We ran PW91 on MgZnTeSe (R3m, no. 160) (remark: doubtful: it includes the strain energy of another functional's geometry) and found that its enthalpy of mixing ΔH_mix from the R3m end members MgZnSe2 and MgZnTe2 is 73.67 meV/atom.